When SrGe2I6 (space group C2/m) is calculated with vdW-DF2, the effective mass of electrons is 0.46 mₑ.

We ran r2SCAN+D4 on Ga4Se3S (space group Pmc21) and found that its effective mass of electrons is 0.28 mₑ.

We ran PBEsol on Cd3Zn3S2TeSe3 (space group Pm, #6) and found that its effective mass of electrons is 0.08 mₑ.

We ran r2SCAN on BaSiTe3 (space group P-1, #2) and found that its effective mass of electrons is 0.81 mₑ.

When Na2TlNbO4 (space group I-42m) is calculated with vdW-DF3-opt1, the effective mass of electrons is 0.65 mₑ.

When AgGaSeSO8 (space group Cm, #8) is calculated with HSE06, the effective mass of electrons is 0.49 mₑ.

We ran LDA on CsRb2Ag3P2 (space group R-3m, #166) and found that its effective mass of electrons is 0.26 mₑ.

We ran r2SCAN+SOC on Na3GaI4 (space group I4/mmm, #139) and found that its effective mass of electrons is 0.31 mₑ.

We ran PBEsol+D3(BJ) on a free-standing 2D crystal of Sn2S3Se (space group P-1, #2) (thickness of 2 layers) and found that its effective mass of electrons is 0.34 mₑ.

When CdAl4As2P2S (space group Pm, #6) is calculated with MS0, the effective mass of electrons is 0.34 mₑ.

We ran TM on a free-standing 2D crystal of PtTeSe4 (space group P-1, #2) (1 ML) (remark: doubtful) and found that its effective mass of electrons is 0.56 mₑ.

We ran LDA on In3Ga3SSe5 (space group Cm, #8) and found that its effective mass of electrons is 0.11 mₑ.